## V₂S₃ (vanadium sesquisulfide) in R-3c, rhombohedral, (10-11) surface, 7.0 Å film
GGA-PBEsol results
remark: doubtful
mean distance to the nearest neighbour: 2.203 Å
distance between the film's outermost nuclei: 6.669 Å
shortest distance between two atoms: 2.163 Å

## Zn₃Sr₂(110) surface in Cmce, orthorhombic, 7.4 Å film
r²SCAN results
mean distance to the nearest neighbour: 2.791 Å
distance between the film's outermost nuclei: 6.889 Å
shortest distance between two atoms: 2.500 Å

## In₃Zr₂Sc(100) surface in Cmmm, orthorhombic, 4.4 Å film
r²SCAN results
mean distance to the nearest neighbour: 3.064 Å
distance between the film's outermost nuclei: 2.461 Å
shortest distance between two atoms: 2.986 Å

## Rh₈Cr, (100) film, about 8 Å thick ({110} on the underlying cubic axes), with Co for the outermost Rh
GGA-PBEsol results
remark: doubtful
mean distance to the nearest neighbour: 2.449 Å
height between the outermost atoms: 6.243 Å
distance from a replaced site to the nearest atom of the rest of the film: 2.398 Å

## IrUSi₃(100) surface in I4mm, tetragonal, 4.1 Å film
GGA-PBEsol results
mean distance to the nearest neighbour: 2.502 Å
distance between the film's outermost nuclei: 2.575 Å
shortest distance between two atoms: 2.376 Å

## ZnPdBaSb₂(110) surface in P4/nmm, tetragonal, 7.1 Å film
GGA-PBEsol results
mean distance to the nearest neighbour: 2.832 Å
distance between the film's outermost nuclei: 4.992 Å
shortest distance between two atoms: 2.600 Å

## GaAu₂Mn(110) surface in Fm-3m, cubic, 6.7 Å film
GGA-PBEsol results
mean distance to the nearest neighbour: 2.726 Å
distance between the film's outermost nuclei: 4.691 Å
shortest distance between two atoms: 2.713 Å

## AuRuLa₄(010) surface in C2/c, monoclinic, 12.7 Å film
r²SCAN results
mean distance to the nearest neighbour: 2.939 Å
distance between the film's outermost nuclei: 10.75 Å
shortest distance between two atoms: 2.793 Å

## TiSe₂ (titanium diselenide) in Fd-3m, cubic, (001) surface, 10.0 Å film
r²SCAN results
mean distance to the nearest neighbour: 2.465 Å
distance between the film's outermost nuclei: 8.075 Å
shortest distance between two atoms: 2.408 Å

## Pd₂PtTe₃Se₃ in R3, rhombohedral, sheet, 2 layers
r2SCAN+D3(BJ) results
mean distance to the nearest neighbour: 2.588 Å
height between the outermost atoms: 7.828 Å
mean spacing of the layers: 5.113 Å

## RbCsO(11-20) surface in R3m, rhombohedral, 4.1 Å film
GGA-PBEsol results
mean distance to the nearest neighbour: 2.553 Å
distance between the film's outermost nuclei: 2.715 Å
shortest distance between two atoms: 2.532 Å

## Ca4Au2Ge in R-3m, (10-11) surface, 12.9 Å film
r²SCAN results
mean distance to the nearest neighbour: 2.999 Å
distance between the film's outermost nuclei: 11.73 Å
shortest distance between two atoms: 2.887 Å

## InZnHf₄C₂(11-20) surface in P-6m2, hexagonal, 4.9 Å film
r²SCAN results
mean distance to the nearest neighbour: 2.325 Å
distance between the film's outermost nuclei: 3.210 Å
shortest distance between two atoms: 2.126 Å

## Al₂PtSrSi(100) surface in I4mm, tetragonal, 12.6 Å film
r²SCAN results
mean distance to the nearest neighbour: 2.638 Å
distance between the film's outermost nuclei: 10.76 Å
shortest distance between two atoms: 2.472 Å

## In₈ZnAg₃(111) surface in Pm-3m, cubic, 11.3 Å film
r²SCAN results
mean distance to the nearest neighbour: 2.829 Å
distance between the film's outermost nuclei: 9.530 Å
shortest distance between two atoms: 2.814 Å

## Bi₂BaLi₄(10-10) surface in R-3m, rhombohedral, 7.0 Å film
r²SCAN results
mean distance to the nearest neighbour: 2.814 Å
shortest distance between two atoms: 2.574 Å